Computed values

According to GGA-PBEsol, the band of the rock of CH3 bonded to N (mixed with the bend of NH bonded to C and Hf; the lower in wavenumber of 2 such; one mode per cell) at the reacting site after the step O-HfCl3* + MeNH2 → O-HfCl2(NHMe)* + HCl (earlier: HfCl4 binds at O-H and loses Cl as HCl) on OH-terminated α-cristobalite SiO₂(101) with 4.9 single Si-OH groups per nm² (1.6 nm² cell) (remark: not checked against measurements; another conformer than in r2SCAN+rVV10; the product may have lower forms) has an IR band intensity per simulation cell (electric field along the surface normal) of 30 km/mol.